Calculated properties

With PBE+D3(BJ), we obtain for VW₃S₇Se [P3m1, #156] a net magnetization of 0.06 μ_B/atom. Calculations on V2S2SeTe [P3m1] with r²SCAN+rVV10 yield a net magnetization of 0.40 μ_B/atom.